ωB97X-D3(BJ) predicts that gaseous SnHEt3⁺ (doublet, cation of: triethylhydridotin) has a largest C-Sn-H angle of 118 degrees.

B2GP-PLYP-D3(BJ)//ωB97X-D3(BJ) gives the gas-phase dissociative electron attachment e⁻ + Si(OMe)3(StBu) → Si(OMe)3⁻ + StBu (remark: not checked against measurements) a thermochemical threshold energy at 0 K of 2.74 eV.

r2SCAN-D4//ωB97X-D3(BJ) predicts that the gas-phase dissociative ionization e⁻ + BF3(thf) → BF3⁺ + THF + 2 e⁻ (thf: tetrahydrofuran) (remark: not checked against measurements) has a thermochemical threshold energy at 0 K of 15.54 eV.

ωB97M-V/SMD//B3LYP-D4 predicts that the first intermediate in the aqueous cleavage of the Si-Si bond of Si(OH)3-SiH3 (a cluster model of silicon) by NH3 (3 further explicit waters, etchant at 1 mol/L, associative path; at this point: adduct) has a Si-Si Wiberg bond order (bond to the leaving group) of 0.86, an intrinsic atomic orbital charge on the central Si of 1.51 e, an intrinsic atomic orbital charge on the leaving Si of 0.25 e and a Si-N Wiberg bond order (new bond) of 0.38.

r2SCAN+rVV10 gives a Cl atom (in ClMoO2; bonded to Mo, and to Sn of the surface) of the adsorbed product of the step MoO2Cl2 → MoO2Cl* + Cl* on bare r-SnO2(110) (rutile phase) (areal coverage of 0.78 per square nanometer) (remark: the product may have lower forms) a bond length Cl-Mo of 2.48 Å, a bond length Cl-Sn (to the surface) of 2.55 Å and a height above the adsorbate-free surface's top heavy atom of 1.0 Å.

transition-state theory on RPBE//r2SCAN+rVV10 predicts that the reaction O-SiMe2(NMe2)* + H2O → O-SiMe(NMe2)(OH)* + CH4 (co-reactant's ligand exchange; following O-H* + SiMe2(NMe2)2 → O-SiMe2(NMe2)* + HNMe2; the grafted Si is bonded to one O of the surface) on hydroxylated α-cristobalite SiO2(101) with 4.9 single silanols per nm² (1.63 nm² slab cell) (remark: r2SCAN+rVV10 missed its lab check on barriers; a higher saddle may lie on the way) has a log10 of the rate of crossing the barrier in s⁻¹ (from the gas at 1 Torr, per free site, 100 °C) of -25.6, a log10 of the rate of crossing the barrier in s⁻¹ (from the gas at 1 Torr, per free site, 200 °C) of -19.8, a log10 of the rate of crossing the barrier in s⁻¹ (from the gas at 1 Torr, per free site, 300 °C) of -16.0, a log10 of the rate of crossing the barrier in s⁻¹ (from the gas at 1 Torr, per free site, 400 °C) of -13.3, a log10 of the rate constant of crossing the barrier in s⁻¹ (from the adsorbed state, 100 °C) of -18.7 and a log10 of the rate constant of crossing the barrier in s⁻¹ (from the adsorbed state, 200 °C) of -12.1.

optB86b-vdW on r2SCAN geometries gives a W atom occupying a Si lattice site (W_Si) in TiSi2 (#70) (remark: not checked against measurements) a solution energy (against bulk W and bulk Si) of 1.95 eV.

HSE06 on r2SCAN+rVV10 geometries predicts that Sm-doped monoclinic HfO2 (P21/c) with Sm on 18.8% of cation sites and charge-compensating vacancies on 4.69% of O sites (cell and ions relaxed to zero stress, single Hf26Sm6O61 SQS cell) (remark: not checked against measurements; the polar phase is strongly distorted; 4f levels left out) has a highest filled level relative to the polar Pca21 phase's (aligned at the anions) of -0.05 eV and a lowest empty level relative to the polar Pca21 phase's (aligned at the anions) of -0.04 eV.

r2SCAN-D4/SMD//B3LYP-D4 with no outer waters predicts that the aqueous equilibrium [Cu(H2O)4]⁺ + S2O3²⁻ ⇌ [Cu(S2O3)(H2O)3]⁻ + H2O (ligand, in any protonation state: thiosulfate) (remark: the same calculation in ωB97M-V/SMD missed its lab check; the method's mean absolute error on like measurements is 8.8 log units) has a log10 of the binding constant at 25 °C of 18.8.

rev-vdW-DF2 gives CO-precovered Mo(110) (12.5 CO per nm²) with adsorbed H2 (simulation cell of 1.12 nm² in the surface plane) (remark: this method missed its lab check on clean surfaces; it may split as it lands; it binds differently on the clean surface) a change in adsorption energy from the clean surface (positive if weaker) of 0.36 eV.

scalar-relativistic PBE0 gives a single gas-phase pair of neutral Li and Ar atoms (lowest-energy state found, separate α and β spatial orbitals) (remark: unlike r2SCAN's) a net number of unpaired spins (0.05 Å apart) of 1 and a net number of unpaired spins (0.125 Å apart) of 1.

r2SCAN meta-GGA gives the Sn–N complex (Sn_Ga–N_i) in wurtzite GaN (#186) (defect charge of 0) (remark: such values missed their lab check) an initial-state N 1s binding-energy shift from the perfect crystal (one atom 3.2 Å from the defect's centre) of -0.32 eV, an initial-state N 1s binding-energy shift from the perfect crystal (one atom 3.4 Å from the defect's centre) of 0.11 eV, an initial-state N 1s binding-energy shift from the perfect crystal (one atom 3.5 Å from the defect's centre) of -0.32 eV, an initial-state N 1s binding-energy shift from the perfect crystal (one atom 3.9 Å from the defect's centre) of -0.26 eV, an initial-state N 1s binding-energy shift from the perfect crystal (one atom 4.0 Å from the defect's centre) of 0.01 eV and an initial-state N 1s binding-energy shift from the perfect crystal (one atom 4.2 Å from the defect's centre) of 0.20 eV.